compound; system; method; shortest O–Mo bond length between adsorbate and surface [Å]; O–H bond distance in the adsorbate [Å]
OH adsorbed on Mo(110) precovered with 7.1 CO per nm²; 1.12 nm² cell; rev-vdW-DF2; 2.12; 0.98